monoclinic Ca₂Mg₃Ir₂Ga (space group Cm, monoclinic) | r2SCAN | Ca-3d N(EF) per eV per Ca atom: 0.38 | Ir-5d N(EF) per eV per Ir atom: 0.43 | Ga-4s N(EF) per eV per Ga atom: 0.066 | Ga-4p N(EF) per eV per Ga atom: 0.73
tetragonal Fr₂YbBr₄ (space group I4/mmm, tetragonal) | r²SCAN+rVV10 | Yb–Br nearest-neighbor distance: 2.82 angstrom | Fr–Br nearest-neighbor distance: 3.63 angstrom
AcAgOS (space group P4/nmm) | r2SCAN | valence-band separation Ev1 − Ev2: 0.00 eV
Ni13Ga9 (space group C2/m) | r2SCAN | 11 component of the elastic stiffness tensor in Voigt notation: 319 GPa | 12 component of the elastic stiffness tensor in Voigt notation: 102 GPa | 13 component of the elastic stiffness tensor in Voigt notation: 104 GPa | 22 component of the elastic stiffness tensor in Voigt notation: 286 GPa | 23 component of the elastic stiffness tensor in Voigt notation: 136 GPa | 33 component of the elastic stiffness tensor in Voigt notation: 288 GPa
monoclinic YC₂ (yttrium dicarbide) (space group C2/m, monoclinic) | r2SCAN | CIELAB lightness L*: 67 | CIELAB a* (+ red, − green): 1 | color parameter b*: 2 | CIELAB chroma: 2
trigonal Cs₃SrMg₂H₉ (space group P-3m1, trigonal) | r2SCAN | E_above_hull: 47 meV per atom | cohesive energy of the solid: 2.24 eV per atom | calculated density: 3.50 g/cc
monoclinic Tb₂NiMnO₆ (space group P2₁/c, monoclinic) | r²SCAN+U shifted to the HSE06 gap | static index of refraction (electronic only): 2.30 | clamped-ion dielectric permittivity ε(∞): 5.27 | n at 589 nm: 2.42 | Δn (long-wavelength limit): 0.045 | birefringence at 589 nm: 0.057 | Abbe value: 12
C14 ErMg₂ | r2SCAN | ΔHf: -0.08 eV per atom
MgPd12Au3 (space group P4/mmm) | r2SCAN | Drude plasma energy ħΩ_p: 5.13 eV | rms electron group velocity at EF: 3.82 ×10⁵ m/s | ρ·λ: 9.01 ×10⁻¹⁶ Ω m² | minimum plasma energy ħω_p: 4.86 eV | largest principal plasma frequency: 5.26 eV | ρ × λ (best axis): 8.71 ×10⁻¹⁶ Ω m²
PdIn2 (space group Fm-3m) | r2SCAN | interband imaginary permittivity ε″ at 3 eV: 7.6 | interband imaginary permittivity ε″ at 5 eV: 4.1
trigonal NaZnCrCl₆ (space group P-31c, trigonal) | r²SCAN+U | total magnetic moment per atom: 0.00 μB per atom
monoclinic Tl₂NpGeS₄ (space group P2/m, monoclinic) | r²SCAN+rVV10 shifted to the HSE06 gap | static index of refraction (electronic only): 3.09 | clamped-ion dielectric permittivity ε(∞): 9.53 | n at 589 nm: 3.43 | Δn (long-wavelength limit): 0.113 | birefringence at 589 nm: 0.059 | direct absorption onset at α = 1 μm⁻¹: 1.58 eV
tetragonal Zr₄CoAu (space group P4/mmm, tetragonal) | r2SCAN | number of electrons in occupied 4d states per Zr atom: 3.1 | mean energy of the filled zirconium 4d states measured from the Fermi level: -1.54 eV | number of electrons in occupied 3d states per Co atom: 7.8 | mean energy of the filled cobalt 3d states measured from the Fermi level: -2.27 eV | number of electrons in occupied 5d states per Au atom: 9.6 | mean energy of the filled gold 5d states measured from the Fermi level: -5.22 eV
Hf3Ni2Si3 (space group Cmcm) | r2SCAN | Hf-5d N(EF) per eV per Hf atom: 0.58 | Ni-3d N(EF) per eV per Ni atom: 0.40 | Si-3p N(EF) per eV per Si atom: 0.15
hexagonal Sr₅In₅Si (space group P-6m2, hexagonal) | r2SCAN | atomic volume: 31.9 Å³/atom
Mg2B (space group R3m) | r2SCAN | number of electrons outside the atoms per formula unit: 0.11
hexagonal lanthanum hydroxide (space group P6₃/m, hexagonal) | r2SCAN | unsigned quadrupole coupling constant (QCC) of O: 8.08 MHz | highest ν_NQR(O): 2.42 MHz | hydrogen electric field gradient (Vzz): 4.56 ×10²¹ V/m² | H-site field-gradient asymmetry parameter: 0.01 | unsigned quadrupole coupling constant (QCC) of H: 0.315 MHz | highest ν_NQR(H): 0.237 MHz
Na2B12H12 (space group P21/c) | r2SCAN | number of electrons in occupied 2p states per B atom: 2.5 | B 2p-band center vs. VBM (occupied states): -2.24 eV | number of electrons in occupied 1s states per H atom: 1.0 | H 1s-band center vs. VBM (occupied states): -2.42 eV
orthorhombic Cs₂BrClF₈ (space group Immm, orthorhombic) | r2SCAN | average QTAIM atomic volume of Cs: 34.7 Å3 | average QTAIM atomic volume of Br: 20.1 Å3 | average QTAIM atomic volume of Cl: 13.6 Å3 | average QTAIM atomic volume of F: 15.5 Å3
cubic ScIrTe (space group F-43m, cubic) | r2SCAN | atomic volume: 20.9 Å³/atom
FeB2 (space group Pmmn) | r2SCAN | ⟨ε2^inter⟩ (800–2500 nm): 27
C6H7N2NaO6 (space group P-1) | r²SCAN+rVV10 | 44 component of the elastic stiffness tensor in Voigt notation: 9.8 GPa | 55 component of the elastic stiffness tensor in Voigt notation: 15.5 GPa | 66 component of the elastic stiffness tensor in Voigt notation: 9.3 GPa | 14 component of the elastic stiffness tensor in Voigt notation: -2.4 GPa | 15 component of the elastic stiffness tensor in Voigt notation: -2.2 GPa | 16 component of the elastic stiffness tensor in Voigt notation: -3.1 GPa
rhombohedral Sc₄Rh₂PdZn (space group R-3m, rhombohedral) | r2SCAN | number of electrons in occupied 3d states per Zn atom: 9.9 | mean energy of the filled zinc 3d states measured from the Fermi level: -7.52 eV
Cu2CdSnTe2S2 (space group Fmm2) | r²SCAN+rVV10 | 44 component of the elastic stiffness tensor in Voigt notation: 28.5 GPa | 55 component of the elastic stiffness tensor in Voigt notation: 24.9 GPa | 66 component of the elastic stiffness tensor in Voigt notation: 12.0 GPa